{"compound": "Lu3Pt5Al", "space_group": "P-62m", "system": "no spin", "method": "GGA-PBE", "ΔE_f [eV per atom]": -1.18}
{"compound": "YNi5P3", "space_group": "Cmcm", "method": "r²SCAN", "ΔE_f [eV per atom]": -0.83}
{"compound": "β-diplatinum silicide", "experiment": "Pt2Si (I4/mmm): formation enthalpy -213.4 kJ/mol", "method": "r²SCAN", "ΔE_f [eV per atom]": -0.65}
{"compound": "Ca2CoO4", "space_group": "Pnma", "method": "r2SCAN+U", "ΔE_f [eV per atom]": -2.33}
{"compound": "Ba2FeTaO6", "space_group": "Fm-3m", "method": "r2SCAN+U", "ΔE_f [eV per atom]": -3.00}
{"compound": "rhombohedral LiThNSe", "space_group": "R-3m", "method": "r2SCANh", "ΔE_f [eV per atom]": -1.95}
{"compound": "orthorhombic Rb2AgBr3", "space_group": "Pnma", "method": "HSEsol", "ΔE_f [eV per atom]": -1.44}
{"compound": "La2Mn2O2S3", "space_group": "I-4m2", "method": "r²SCAN", "ΔE_f [eV per atom]": -2.40}
{"compound": "rhombohedral TiVF6", "space_group": "R-3", "method": "r2SCAN+U", "ΔE_f [eV per atom]": -3.45}
{"compound": "trigonal ordered KTe0.5Se0.5", "space_group": "P3m1", "method": "r2SCAN+rVV10", "ΔE_f [eV per atom]": -1.04}
{"compound": "GdYB8", "space_group": "Cmmm", "method": "r²SCAN", "ΔE_f [eV per atom]": -0.65}
{"compound": "tetragonal PbSiAs2", "space_group": "I-42d", "method": "r²SCAN", "ΔE_f [eV per atom]": -0.01}
{"compound": "rhombohedral MgVO2", "space_group": "R-3m", "method": "r²SCAN", "ΔE_f [eV per atom]": -2.60}
{"compound": "monoclinic Cs2NaSb3", "space_group": "C2", "method": "r²SCAN", "ΔE_f [eV per atom]": -0.51}
{"compound": "monoclinic Rb2Zn3O4", "space_group": "C2/c", "method": "HSE", "ΔE_f [eV per atom]": -1.42}
{"compound": "tetragonal KCuBrCl2", "space_group": "I4/mcm", "method": "r2SCAN+rVV10", "ΔE_f [eV per atom]": -1.28}
{"compound": "rhombohedral AgRuO3", "space_group": "R-3c", "method": "r²SCAN", "ΔE_f [eV per atom]": -0.80}
{"compound": "orthorhombic MgBe2O3", "space_group": "Imm2", "method": "HSE", "ΔE_f [eV per atom]": -2.72}
{"compound": "CdS2O7", "space_group": "P21/c", "method": "r²SCAN", "ΔE_f [eV per atom]": -1.41}
{"compound": "tetragonal CaLu4ON4", "space_group": "I4/mmm", "method": "r²SCAN", "ΔE_f [eV per atom]": -2.29}
{"compound": "orthorhombic SrRhO3", "space_group": "Imma", "method": "r²SCAN", "ΔE_f [eV per atom]": -1.83}
{"compound": "rhombohedral KTiS2", "space_group": "R-3m", "method": "r2SCAN+rVV10", "ΔE_f [eV per atom]": -1.62}
{"compound": "hexagonal ScCoSi2", "space_group": "P63/mmc", "method": "r²SCAN", "ΔE_f [eV per atom]": -0.73}
{"compound": "monoclinic Ba2Hf3O8", "space_group": "C2/m", "method": "r2SCANh", "ΔE_f [eV per atom]": -3.61}